monoclinic Zr₃MoVRuSi₃ in Pm by PET-OMat-S (machine-learned potential) => bulk modulus B0 165 GPa
rhombohedral gallium tin iodide Ga₂SnI₆ in R3 by rVV10 => bulk modulus B0 14 GPa
rhombohedral vanadium molybdenum antimonide V₃Mo₃Sb₂ in R32 by GGA-PBEsol => bulk modulus B0 218 GPa
monoclinic CaWO₄ (calcium wolframate) in P2/c by GGA-PBEsol => bulk modulus B0 82 GPa [observed: CaWO4 (scheelite, I41/a): bulk modulus = 76.5 GPa (single crystal, 298 K, adiabatic)]
9R-barium metagermanate in R3̄m by rigid-ion Morse (force field) => bulk modulus B0 132 GPa
orthorhombic intermetallic V₂CrRh₅ in Amm2 by r²SCAN (remark: not the ground state) => bulk modulus B0 245 GPa
Y4N2STe2 in C2/m by GGA-PBEsol => bulk modulus B0 65 GPa
V5MoFe4 in P4/mmm by MACE-MPA-0 (machine-learned potential) => bulk modulus B0 201 GPa